Relaxed structures from a DFT study of interstitial H near the interface of Hf0.5Zr0.5O2/SiO2 on Si(001)

They can include metastable forms and reference structures, such as a clean host or a free molecule. Learned potentials proposed many of the starting structures, and made any amorphous part.

A periodic cell (H5Hf17O130Si122Zr16, net moment 1 μB), relaxed in r2SCAN:
290
Lattice="10.8885 0 0 0 10.8885 0 1.0861 -0.355 38.0228" pbc="T T T"
O 2.85 2.721 0.19
O 8.317 8.104 0.239
Si 9.461 9.257 0.248
Si 4.028 3.848 0.282
Si 1.585 1.72 0.415
Si 2.007 7.033 0.354
Si 4.111 9.379 0.411
Si 7.511 1.787 0.55
Si 7.202 6.952 0.492
Si 9.188 3.569 0.594
Si 0.247 8.135 1.54
Si 2.83 0.04 1.617
Si 8.486 0.012 1.713
Si 5.679 2.771 1.655
Si 3.025 5.455 1.726
Si 5.635 8.183 1.746
Si 8.315 5.367 1.803
Si 0.097 2.753 1.862
Si 4.276 1.366 2.972
Si 9.791 6.782 2.991
Si 1.532 9.517 2.995
Si 7.039 9.561 3.041
Si 1.562 4.145 3.068
Si 4.341 6.794 3.128
Si 9.781 1.282 3.196
Si 6.93 4.089 3.161
Si 5.634 0.015 4.388
Si 2.932 2.725 4.381
Si 0.215 5.476 4.447
Si 2.913 8.178 4.396
Si 8.408 8.153 4.372
Si 8.35 2.693 4.454
Si 5.645 5.454 4.538
Si 0.258 10.822 4.497
Si 6.983 1.346 5.79
Si 1.608 1.358 5.789
Si 4.254 4.067 5.806
Si 9.737 4.078 5.781
Si 1.571 6.829 5.787
Si 7.061 6.822 5.804
Si 4.29 9.531 5.766
Si 9.738 9.482 5.798
Si 8.364 -0.022 7.128
Si 0.218 2.712 7.145
Si 2.912 5.455 7.149
Si 5.666 8.176 7.148
Si 2.954 0.005 7.169
Si 5.639 2.715 7.151
Si 8.394 5.435 7.173
Si 0.206 8.143 7.174
Si 9.72 1.344 8.484
Si 4.316 1.365 8.534
Si 1.565 4.097 8.506
Si 7.002 4.068 8.506
Si 4.3 6.793 8.5
Si 9.746 6.79 8.547
Si 1.574 9.513 8.503
Si 7.03 9.527 8.519
Si 11.06 -0.04 9.845
Si 5.695 0.01 9.887
Si 8.35 2.69 9.868
Si 2.96 2.768 9.861
Si 5.652 5.429 9.881
Si 11.099 5.426 9.905
Si 2.954 8.165 9.869
Si 8.369 8.152 9.902
Si 1.568 1.357 11.088
Si 9.682 4.065 11.213
Si 1.592 6.805 11.228
Si 6.992 6.79 11.25
Si 4.356 9.516 11.211
Si 7.028 1.345 11.303
Si 4.325 4.089 11.295
Si 9.712 9.515 11.28
Si 2.969 0.065 12.435
Si 11.065 2.634 12.454
Si 8.334 5.424 12.62
Si 2.972 5.506 12.628
Si 11.116 8.151 12.602
Si 8.332 -0.06 12.71
Si 5.687 2.716 12.694
Si 5.68 8.165 12.657
Si 1.533 4.029 13.716
Si 1.677 9.577 13.772
Si 9.792 1.293 13.935
Si 9.738 6.789 13.945
Si 4.286 1.294 13.955
Si 7.013 4.088 14.094
Si 4.254 6.912 14.076
Si 7.003 9.468 14.168
Si 2.625 2.512 15.088
Si 10.949 5.161 15.101
Si 0.56 0.158 15.197
Si 8.745 2.909 15.248
Si 3.291 8.771 15.273
Si 5.112 10.397 15.278
Si 5.842 5.76 15.372
Si 8.253 7.838 15.473
O 1.563 1.38 15.59
O 9.864 4.044 15.671
O 7.078 6.75 15.758
H 0.874 5.792 16.159
O 3.037 3.326 16.418
O 8.256 2.094 16.568
O 11.214 10.242 16.593
H 5.405 -0.053 16.67
O 2.506 8.675 16.723
O 5.076 5.471 16.768
O 8.944 8.128 16.921
O 6.442 3.513 17.618
Si 1.298 9.37 17.596
O 10.035 5.928 17.914
Si 7.825 2.74 18.013
Si 2.56 3.378 17.979
O 1.042 3.994 18.057
Si 5.32 4.588 18.11
Si 9.796 7.509 18.183
O 11.243 8.23 18.224
O 9.172 3.545 18.466
O 2.604 1.893 18.574
O 3.829 4.173 18.631
Si 10.476 4.527 18.637
O 1.95 10.275 18.75
O 7.348 1.684 19.099
O 6.067 5.33 19.31
H 5.482 7.968 19.291
Si 2.007 0.787 19.59
O 8.999 7.74 19.58
O 11.373 1.271 19.9
O 6.535 10.285 20.111
O 10.707 4.803 20.192
Si 7.434 0.7 20.389
O 9.029 0.365 20.493
O 2.844 0.663 20.942
Si 6.387 5.093 20.877
Hf 5.895 8.62 20.941
Si 10.327 1.078 21.102
O 7.842 4.487 21.178
Si 9.166 8.036 21.182
O 5.254 4.104 21.506
O 6.311 6.589 21.503
O 10.342 9.004 21.526
O 3.343 5.855 21.686
O 7.028 1.388 21.774
O 10.041 2.477 21.936
Zr 9.75 4.532 21.869
O 7.756 8.551 21.873
O 4.202 8.371 22.011
O 9.332 6.65 22.066
O 1.599 7.792 22.114
O 2.819 3.223 22.242
Si 3.88 4.429 22.266
O 10.95 0.316 22.388
Si 3.05 7.268 22.41
O 4.979 -0.16 22.727
Hf 3.217 1.085 22.859
Zr 11.546 9.272 23.127
O 11.323 4.868 23.193
Zr 7.562 6.739 23.329
O 2.494 10.053 23.417
Hf 6.432 0.996 23.623
O 1.569 1.852 23.815
O 4.854 2.217 23.799
O 6.46 5.105 23.838
O 3.797 4.717 23.905
Hf 10.418 1.598 23.999
O 8.859 4.932 23.957
O 8.392 2.067 24.085
O 3.322 7.268 24.078
O 5.878 7.673 24.12
Zr 4.46 9.299 24.115
Hf 1.856 3.847 24.228
O 11.462 7.855 24.68
O 10.586 -0.215 24.804
Zr 10.421 6.048 24.804
O 8.717 7.497 24.84
O 6.299 10.185 24.844
Zr 7.515 3.688 25.041
Hf 5.032 6.007 25.018
O 3.732 0.449 25.2
O 10.959 3.156 25.319
O 1.382 5.524 25.543
O 6.558 1.705 25.675
O 5.603 4.128 25.947
Zr 4.547 2.314 25.991
O 2.674 3.084 25.995
Hf 2.14 7.375 26.018
O 3.691 8.816 26.045
O 6.695 6.312 26.389
O 3.759 6.098 26.571
O 8.607 9.754 26.608
O 9.751 6.016 26.685
Zr 6.794 -0.227 26.772
Hf 8.276 7.606 26.84
Hf 10.503 10.475 26.828
O 1.435 0.823 26.946
O 1.225 9.139 26.921
Zr 3.009 10.495 26.944
O 7.979 3.758 26.978
O 9.916 1.505 27.109
Hf 0.892 2.759 27.19
O 4.756 0.766 27.483
O 6.471 8.809 27.631
Zr 6.453 4.904 27.908
O 1.855 6.905 28.1
O 9.914 7.924 28.15
O 7.317 1.075 28.277
O 4.917 3.427 28.268
O 10.365 3.936 28.293
O 2.217 3.776 28.418
Hf 8.845 2.517 28.451
Zr 3.266 5.518 28.523
O 7.974 6.156 28.628
Hf 9.902 5.871 28.835
O 5.162 6.345 28.93
O 2.751 9.682 28.948
O 10.578 10.352 28.944
Zr 11.672 8.53 29.048
Zr 5.619 1.78 29.281
Hf 5.744 8.294 29.447
O 0.885 1.874 29.467
O 7.236 3.442 29.484
O 5.397 10.431 29.799
O 3.707 1.469 29.982
O 11.053 6.928 30.221
Hf 2.346 2.941 30.284
O 9.221 1.892 30.368
O 2.949 5.07 30.461
O 7.341 8.173 30.466
Hf 3.565 10.328 30.592
Zr 10.853 0.499 30.667
O 9.497 4.679 30.835
O 4.372 8.421 30.97
O 0.891 9.365 30.983
O 5.8 2.51 31.346
Zr 7.878 3.242 31.475
O 1.953 0.854 31.714
O 1.021 3.702 31.709
Si 10.544 4.506 32.038
Si 7.679 8.414 32.022
O 3.447 3.337 32.2
O 7.063 4.958 32.178
Hf 11.135 7.856 32.202
O 9.143 7.87 32.305
O 9.854 0.117 32.405
O 2.363 7.209 32.351
O 7.431 9.967 32.382
Zr 2.481 5.173 32.529
Si 4.801 2.59 32.622
O 11.186 5.812 32.731
O 7.763 1.717 32.756
O 3.214 9.83 32.794
O 6.482 7.612 32.876
Si 8.371 0.252 33.013
Hf 4.044 7.946 33.014
Si 2.751 0.467 33.09
O 4.262 1.114 33.058
O 4.717 5.946 33.06
O 9.762 3.579 33.164
Si 6.361 5.957 33.193
O 5.417 3.329 33.951
O 11.194 8.703 34.019
O 1.926 0.761 34.423
O 2.411 5.198 34.515
O 8.213 0.051 34.643
O 7.173 5.841 34.614
Si 9.975 3.428 34.807
O 3.403 7.627 34.908
O 11.496 2.872 35.182
O 8.79 2.497 35.367
O 9.627 4.896 35.389
O 9.255 7.457 35.36
Si 10.755 8.128 35.439
Si 1.944 1.947 35.528
O 3.47 2.546 35.465
Si 5.094 2.806 35.463
Si 2.436 6.462 35.513
Si 7.792 1.241 35.64
O 6.183 1.587 35.647
Si 8.481 6.049 35.556
O 11.823 6.987 35.863
O 5.423 3.816 36.717
O 10.793 9.225 36.688
O 1.852 1.262 37.009
O 2.878 5.884 36.986
O 7.866 5.983 37.072
O 8.141 0.771 37.15
H 5.848 9.597 37.228
H 10.783 3.659 37.306
O 4.113 7.887 37.979

A periodic cell (H5Hf17O130Si122Zr16, net moment 1 μB), relaxed in r2SCAN:
290
Lattice="10.8885 0 0 0 10.8885 0 1.0861 -0.355 38.0228" pbc="T T T"
O 2.854 2.744 0.138
O 8.32 8.126 0.197
Si 4.032 3.871 0.28
Si 9.461 9.285 0.262
Si 1.592 1.746 0.411
Si 2.008 7.068 0.384
Si 4.11 9.405 0.424
Si 7.203 6.984 0.496
Si 7.51 1.813 0.571
Si 9.184 3.591 0.604
Si 0.243 8.165 1.544
Si 2.828 0.068 1.615
Si 8.484 0.034 1.717
Si 5.674 2.798 1.653
Si 3.031 5.476 1.722
Si 5.637 8.208 1.747
Si 8.311 5.398 1.797
Si 0.104 2.776 1.853
Si 4.274 1.393 2.978
Si 9.788 6.807 2.999
Si 1.533 9.545 3.002
Si 1.564 4.169 3.072
Si 4.346 6.815 3.132
Si 7.038 9.585 3.052
Si 9.787 1.307 3.196
Si 6.93 4.116 3.161
Si 5.631 0.039 4.388
Si 8.351 2.717 4.444
Si 2.931 2.75 4.381
Si 0.217 5.501 4.444
Si 2.915 8.2 4.391
Si 8.407 8.177 4.374
Si 0.259 -0.04 4.499
Si 5.649 5.478 4.54
Si 1.61 1.383 5.796
Si 6.984 1.373 5.789
Si 4.255 4.091 5.809
Si 9.736 4.102 5.781
Si 7.062 6.847 5.812
Si 1.571 6.855 5.789
Si 9.738 9.508 5.803
Si 4.288 9.553 5.77
Si 8.364 0.005 7.123
Si 0.216 2.737 7.141
Si 5.639 2.739 7.148
Si 2.912 5.48 7.144
Si 5.665 8.2 7.146
Si 2.954 0.027 7.169
Si 8.396 5.459 7.172
Si 0.208 8.168 7.173
Si 4.317 1.387 8.537
Si 9.72 1.367 8.486
Si 1.565 4.122 8.504
Si 7.003 4.09 8.509
Si 4.297 6.817 8.502
Si 1.573 9.536 8.511
Si 7.03 9.555 8.517
Si 9.748 6.815 8.55
Si 11.06 -0.013 9.844
Si 5.695 0.031 9.884
Si 8.351 2.711 9.864
Si 2.955 2.79 9.854
Si 11.101 5.448 9.9
Si 5.651 5.452 9.874
Si 2.954 8.186 9.87
Si 8.371 8.185 9.892
Si 1.563 1.385 11.097
Si 9.69 4.083 11.213
Si 1.589 6.826 11.234
Si 6.992 6.822 11.237
Si 4.354 9.542 11.216
Si 7.032 1.363 11.304
Si 4.32 4.111 11.289
Si 9.711 9.544 11.285
Si 2.965 0.088 12.429
Si 11.063 2.657 12.464
Si 2.968 5.52 12.625
Si 8.342 5.461 12.586
Si 5.682 8.186 12.648
Si 11.114 8.178 12.598
Si 8.335 -0.033 12.719
Si 5.68 2.732 12.675
Si 1.537 4.044 13.739
Si 1.669 9.607 13.78
Si 9.736 6.811 13.943
Si 4.285 1.314 13.954
Si 9.786 1.325 13.967
Si 7.018 4.125 14.044
Si 4.257 6.924 14.068
Si 7.006 9.483 14.173
Si 2.631 2.518 15.094
Si 10.943 5.186 15.098
Si 0.562 0.181 15.207
Si 8.727 2.979 15.219
Si 5.852 5.766 15.329
Si 3.287 8.778 15.252
Si 5.103 10.404 15.264
Si 8.244 7.839 15.468
O 1.571 1.393 15.633
O 9.849 4.09 15.709
O 7.059 6.765 15.796
H 0.845 5.818 16.179
O 3.058 3.316 16.444
O 8.159 2.225 16.552
O 11.225 10.26 16.621
H 5.38 -0.05 16.664
O 5.099 5.395 16.728
O 2.511 8.66 16.725
O 8.942 8.092 16.942
Si 1.309 9.365 17.587
Si 2.595 3.357 17.995
O 6.502 3.613 17.976
O 10.045 5.906 18.009
Si 7.862 2.739 18.058
O 1.076 3.963 18.125
Si 5.295 4.673 18.15
Si 9.803 7.502 18.194
O 11.244 8.235 18.248
O 2.692 1.877 18.611
O 9.246 3.461 18.556
O 3.823 4.201 18.667
Si 10.515 4.498 18.683
O 1.993 10.242 18.762
O 7.43 1.512 18.989
O 5.858 5.648 19.319
Si 2.115 0.744 19.6
O 8.991 7.748 19.604
O 0.618 1.259 19.98
O 6.673 10.054 19.963
Si 7.564 0.511 20.239
O 10.73 4.774 20.259
O 9.169 0.224 20.35
Si 6.35 5.231 20.804
O 2.983 0.585 20.944
O 7.798 4.53 20.965
Si 10.379 0.997 21.075
Si 9.219 7.991 21.195
Hf 6.014 8.803 21.318
O 5.325 4.157 21.484
O 6.398 6.677 21.54
O 10.467 8.873 21.521
O 7.185 1.147 21.662
Zr 9.6 4.417 21.792
O 3.302 5.709 21.788
O 10.024 2.399 21.897
O 4.147 8.217 21.893
O 9.303 6.574 22.041
O 7.904 8.611 22.035
O 2.89 3.128 22.25
Si 3.959 4.319 22.299
O 1.545 7.523 22.265
O 10.905 0.221 22.398
Si 3.066 7.16 22.446
H 0.994 5.634 22.491
O 5.445 10.245 22.592
Hf 3.199 1.058 22.883
O 11.444 4.933 23.021
Zr 0.683 9.186 23.164
O 2.556 9.913 23.286
Zr 7.633 6.688 23.386
Hf 6.658 0.819 23.55
O 5.044 1.945 23.476
O 1.535 1.775 23.75
O 8.963 4.833 23.91
O 6.547 5.045 23.892
Hf 10.424 1.507 24.003
O 8.434 1.977 24.02
O 3.949 4.527 23.963
O 3.399 7.192 24.109
O 5.914 7.635 24.082
Zr 4.447 9.208 24.158
Hf 1.941 3.713 24.293
O 11.472 7.796 24.738
O 10.625 10.587 24.803
Zr 10.445 5.973 24.887
O 8.765 7.445 24.873
O 6.24 10.151 24.932
O 3.717 0.348 24.991
Zr 7.534 3.592 25.082
Hf 5.089 5.953 25.066
O 10.974 3.169 25.243
O 6.591 1.694 25.544
O 1.445 5.477 25.49
Zr 4.51 2.287 25.586
O 5.628 4.069 26.024
O 2.647 3.038 26.063
Hf 2.173 7.338 26.075
O 3.707 8.808 26.078
O 6.712 6.331 26.392
O 3.797 6.074 26.582
O 8.595 9.782 26.599
O 9.801 5.991 26.725
Zr 6.755 -0.212 26.815
O 1.426 0.814 26.89
Hf 8.29 7.638 26.883
O 1.253 9.14 26.921
Hf 10.508 10.449 26.852
Zr 3.025 10.543 26.93
O 8.021 3.778 26.969
O 9.914 1.503 27.071
Hf 0.899 2.755 27.238
O 4.714 0.886 27.341
O 6.512 8.81 27.633
Zr 6.49 4.95 27.957
O 1.899 6.902 28.105
O 9.95 7.952 28.12
O 7.268 1.162 28.241
O 10.364 3.939 28.295
O 2.182 3.823 28.432
Hf 8.862 2.511 28.456
O 4.867 3.725 28.542
Zr 3.363 5.493 28.581
O 8.012 6.215 28.629
Hf 9.936 5.877 28.873
O 5.215 6.434 28.937
O 2.758 9.75 28.918
O 10.594 10.362 28.94
Zr 0.829 8.538 29.046
Zr 5.567 1.912 29.224
O 0.898 1.884 29.413
O 7.285 3.492 29.459
Hf 5.767 8.358 29.468
O 5.388 10.491 29.699
O 3.702 1.52 29.935
O 11.076 6.955 30.21
Hf 2.333 2.983 30.288
O 9.243 1.903 30.354
O 2.908 5.126 30.476
O 7.379 8.236 30.459
Hf 3.585 10.379 30.574
Zr 10.876 0.511 30.67
O 9.526 4.711 30.823
O 4.392 8.495 30.968
O 0.92 9.388 30.972
O 5.82 2.528 31.308
Zr 7.893 3.266 31.481
O 1.96 0.894 31.678
O 1.023 3.706 31.726
Si 10.556 4.534 32.046
Si 7.706 8.437 32.025
O 3.477 3.375 32.159
O 7.058 4.976 32.153
Hf 11.163 7.892 32.227
O 9.17 7.883 32.288
O 9.867 0.133 32.385
O 2.384 7.237 32.35
O 7.45 9.985 32.397
Si 4.821 2.614 32.594
Zr 2.503 5.198 32.566
O 7.778 1.733 32.727
O 11.209 5.841 32.722
O 3.196 9.86 32.771
O 6.498 7.629 32.851
Si 8.389 0.273 33.02
O 4.269 1.128 32.981
Hf 4.049 7.984 33.037
Si 2.75 0.5 33.069
O 4.724 5.98 33.051
O 9.746 3.62 33.154
Si 6.371 5.978 33.186
O 5.431 3.34 33.925
O 11.192 8.747 34.018
O 1.923 0.805 34.389
O 2.428 5.239 34.529
O 8.242 0.09 34.642
O 7.189 5.862 34.593
Si 9.975 3.464 34.812
O 3.408 7.66 34.903
O 11.501 2.906 35.149
O 8.781 2.535 35.344
O 9.255 7.493 35.33
O 3.477 2.571 35.41
O 9.637 4.938 35.372
Si 1.95 1.978 35.52
Si 5.104 2.828 35.456
Si 2.44 6.502 35.541
Si 10.749 8.172 35.45
O 6.189 1.602 35.612
Si 8.485 6.086 35.56
Si 7.8 1.271 35.652
O 11.82 7.021 35.833
O 5.432 3.838 36.698
O 10.796 9.26 36.688
O 1.863 1.289 36.986
O 2.873 5.926 36.999
O 7.863 6.019 37.061
O 8.15 0.809 37.15
H 5.847 9.621 37.236
H 10.756 3.657 37.298
O 4.113 7.915 37.971

A periodic cell (H5Hf17O130Si122Zr16, charge -1), relaxed in r2SCAN:
290
Lattice="10.8885 0 0 0 10.8885 0 1.0861 -0.355 38.0228" pbc="T T T"
O 2.883 2.741 0.159
O 8.345 8.124 0.21
Si 4.06 3.87 0.285
Si 9.488 9.281 0.256
Si 1.619 1.743 0.417
Si 2.033 7.062 0.374
Si 4.137 9.402 0.426
Si 7.228 6.979 0.493
Si 7.537 1.808 0.565
Si 9.211 3.588 0.606
Si 0.27 8.16 1.54
Si 2.855 0.064 1.619
Si 8.512 0.031 1.713
Si 5.703 2.793 1.654
Si 3.055 5.475 1.723
Si 5.664 8.203 1.749
Si 8.336 5.394 1.799
Si 0.129 2.772 1.858
Si 4.302 1.389 2.981
Si 9.815 6.804 2.999
Si 1.558 9.539 3.002
Si 1.59 4.166 3.075
Si 4.371 6.812 3.134
Si 7.065 9.582 3.051
Si 9.811 1.302 3.198
Si 6.956 4.111 3.163
Si 5.659 0.034 4.39
Si 2.957 2.747 4.384
Si 8.377 2.712 4.447
Si 0.243 5.497 4.446
Si 2.94 8.196 4.392
Si 8.434 8.174 4.375
Si 5.674 5.474 4.541
Si 0.285 10.843 4.499
Si 1.635 1.378 5.797
Si 7.011 1.368 5.792
Si 4.28 4.088 5.813
Si 9.763 4.097 5.783
Si 7.087 6.843 5.813
Si 1.598 6.851 5.792
Si 4.314 9.548 5.772
Si 9.765 9.504 5.806
Si 8.39 0.001 7.128
Si 0.242 2.732 7.144
Si 2.938 5.478 7.149
Si 5.689 8.196 7.15
Si 2.979 0.022 7.17
Si 5.666 2.734 7.15
Si 8.421 5.453 7.174
Si 0.234 8.163 7.175
Si 4.343 1.382 8.537
Si 9.745 1.365 8.494
Si 1.59 4.117 8.507
Si 7.029 4.086 8.513
Si 4.323 6.813 8.511
Si 1.599 9.532 8.514
Si 7.056 9.55 8.52
Si 9.774 6.808 8.55
Si 11.085 -0.02 9.848
Si 5.722 0.028 9.886
Si 8.374 2.71 9.874
Si 2.985 2.785 9.853
Si 5.678 5.447 9.881
Si 11.124 5.441 9.905
Si 2.977 8.184 9.877
Si 8.396 8.175 9.893
Si 1.592 1.382 11.093
Si 9.71 4.084 11.226
Si 1.612 6.819 11.238
Si 7.024 6.812 11.246
Si 4.382 9.541 11.22
Si 7.051 1.362 11.312
Si 4.348 4.102 11.294
Si 9.732 9.533 11.285
Si 2.998 0.094 12.429
Si 11.091 2.652 12.459
Si 2.994 5.51 12.624
Si 8.365 5.458 12.616
Si 5.712 8.18 12.648
Si 11.132 8.167 12.601
Si 8.353 -0.043 12.714
Si 5.704 2.732 12.695
Si 1.559 4.042 13.736
Si 1.7 9.6 13.755
Si 9.813 1.311 13.947
Si 4.301 1.319 13.976
Si 9.759 6.815 13.973
Si 7.039 4.118 14.081
Si 4.293 6.909 14.061
Si 7.026 9.479 14.178
Si 2.635 2.522 15.115
Si 10.972 5.18 15.108
Si 0.584 0.16 15.184
Si 8.762 2.947 15.223
Si 3.307 8.751 15.226
Si 5.115 10.392 15.267
Si 5.868 5.768 15.369
Si 8.264 7.855 15.502
O 1.58 1.379 15.612
O 9.884 4.065 15.682
O 7.081 6.772 15.807
H 0.89 5.796 16.182
O 8.227 2.153 16.541
O 3.006 3.323 16.472
O 11.251 10.223 16.58
H 5.393 -0.077 16.67
O 2.506 8.582 16.67
O 5.094 5.441 16.765
O 8.938 8.153 16.969
Si 1.342 9.333 17.551
O 6.409 3.49 17.766
O 10.026 5.952 17.937
Si 7.826 2.724 18.013
Si 2.526 3.383 18.027
O 1.01 3.996 18.132
Si 5.293 4.601 18.136
Si 9.81 7.533 18.216
O 11.264 8.248 18.249
O 9.127 3.586 18.48
O 2.574 1.911 18.655
O 3.8 4.2 18.665
Si 10.441 4.557 18.692
O 2.111 10.225 18.653
O 7.387 1.528 18.976
O 6.012 5.442 19.314
Si 2.018 0.692 19.559
O 9.043 7.758 19.641
O 11.348 0.971 19.841
O 6.467 10.085 19.935
Si 7.429 0.499 20.218
O 10.668 4.906 20.234
O 8.982 0.046 20.339
O 2.853 0.576 20.927
Si 10.155 1.013 20.924
Si 6.316 5.204 20.887
O 9.596 2.505 21.101
Si 9.223 8.043 21.239
Hf 5.919 8.832 21.338
O 7.768 4.74 21.389
O 5.203 4.159 21.481
O 6.192 6.713 21.492
O 7.026 1.166 21.627
O 10.36 9.069 21.578
O 3.204 5.778 21.727
Zr 9.794 4.34 21.899
O 4.075 8.271 21.958
O 7.813 8.577 21.978
O 9.396 6.674 22.134
O 2.754 3.156 22.216
O 1.501 7.756 22.201
Si 3.814 4.373 22.26
O 10.714 0.521 22.39
Si 2.948 7.204 22.435
O 5.325 10.322 22.605
Hf 3.147 1.042 22.836
H 10.874 3.008 22.973
O 11.398 5.124 23.142
Zr 7.583 6.576 23.225
Zr 11.532 9.325 23.157
O 2.548 10 23.332
Hf 6.571 0.871 23.53
O 4.892 1.987 23.586
O 1.652 1.698 23.923
O 3.789 4.579 23.915
O 6.453 5 23.879
O 8.438 2.001 23.957
O 8.899 4.855 23.957
O 5.849 7.598 24.047
Hf 1.69 3.813 24.146
O 3.299 7.204 24.104
Hf 10.435 1.547 24.156
Zr 4.427 9.191 24.163
Zr 10.43 6.128 24.698
O 11.473 7.913 24.717
O 8.646 7.447 24.775
O 10.694 10.551 24.826
O 6.295 10.153 24.869
Zr 7.537 3.629 25.041
Hf 5.018 5.938 25.011
O 3.778 0.321 25.113
O 10.99 3.153 25.365
O 6.593 1.702 25.531
O 1.352 5.515 25.523
Zr 4.51 2.276 25.722
O 2.683 3.064 25.954
O 5.596 4.044 26.004
Hf 2.133 7.318 26.056
O 3.715 8.772 26.088
O 6.671 6.314 26.379
O 8.615 9.76 26.546
O 3.767 6.057 26.572
O 9.767 6.061 26.634
Zr 6.825 -0.217 26.752
Hf 8.289 7.594 26.774
O 1.46 0.795 26.931
Hf 10.528 10.396 26.857
Zr 3.044 10.496 26.95
O 9.917 1.456 27.027
O 8.008 3.768 26.957
O 1.297 9.133 26.952
Hf 0.973 2.749 27.214
O 4.709 0.961 27.393
O 6.491 8.849 27.606
Zr 6.504 4.953 27.934
O 1.876 6.875 28.122
O 9.979 7.994 28.066
O 7.291 1.151 28.212
O 10.398 3.94 28.249
Hf 8.894 2.508 28.41
O 2.261 3.792 28.409
O 4.906 3.714 28.542
Zr 3.374 5.508 28.56
O 8.039 6.199 28.599
Hf 9.971 5.901 28.753
O 5.219 6.447 28.929
O 2.798 9.72 28.954
O 10.622 10.371 28.951
Zr 0.839 8.534 29.054
Zr 5.614 1.903 29.236
O 0.925 1.897 29.435
Hf 5.791 8.37 29.443
O 7.315 3.468 29.452
O 5.42 10.502 29.721
O 3.74 1.521 29.969
O 11.04 6.963 30.196
O 9.258 1.881 30.324
Hf 2.372 2.983 30.283
O 7.399 8.237 30.447
O 2.908 5.124 30.468
Hf 3.62 10.383 30.59
Zr 10.896 0.52 30.666
O 9.554 4.672 30.816
O 4.44 8.498 30.981
O 0.929 9.382 30.985
O 5.853 2.532 31.322
Zr 7.932 3.267 31.451
O 1.991 0.884 31.695
O 1.06 3.693 31.738
Si 10.586 4.518 32.032
Si 7.719 8.445 32.012
O 3.512 3.385 32.165
O 7.092 4.976 32.153
Hf 11.166 7.88 32.206
O 2.405 7.239 32.342
O 9.178 7.892 32.303
O 9.894 0.139 32.395
O 7.469 9.994 32.386
Zr 2.521 5.198 32.548
Si 4.853 2.621 32.6
O 7.814 1.745 32.73
O 11.232 5.833 32.705
O 6.52 7.632 32.849
O 3.241 9.863 32.792
Si 8.412 0.281 33.011
O 4.296 1.144 33.013
O 4.752 5.976 33.05
Hf 4.076 7.979 33.02
Si 2.783 0.501 33.08
O 9.79 3.612 33.163
Si 6.4 5.979 33.176
O 5.458 3.349 33.937
O 11.22 8.73 34.013
O 1.956 0.802 34.405
O 2.446 5.235 34.524
O 8.255 0.089 34.637
O 7.214 5.865 34.593
Si 10.006 3.461 34.81
O 3.436 7.657 34.903
O 11.529 2.904 35.172
O 9.283 7.488 35.343
O 8.816 2.531 35.357
O 3.504 2.575 35.435
O 9.661 4.932 35.382
Si 10.78 8.163 35.443
Si 1.979 1.978 35.527
Si 5.131 2.833 35.459
Si 2.469 6.498 35.529
Si 7.827 1.271 35.646
O 6.216 1.609 35.628
Si 8.51 6.081 35.555
O 11.851 7.019 35.849
O 5.457 3.839 36.709
O 10.821 9.255 36.687
O 1.891 1.286 36.998
O 2.906 5.92 36.993
O 8.176 0.803 37.149
O 7.888 6.016 37.062
H 5.877 9.618 37.242
H 10.792 3.662 37.306
O 4.14 7.913 37.978
